Calculated properties

Compound  Symmetry  Case  Method  Result
lithium niobate-type ZnGeO3  -  Ni atom occupying a Zn lattice site (Ni(Zn)), substitution level 1/8  r2SCAN+rVV10  net spin magnetic moment per cell 2 μ_B; largest on-site spin moment 1.666 μ_B
Fe5Al2Si  Fmmm  neutral Si-on-Al antisite, 32-atom cell  DFT (PBEsol)  mean outward displacement of first-shell atoms from the defect site -0.020 Å; greatest distance moved by any host atom 0.056 Å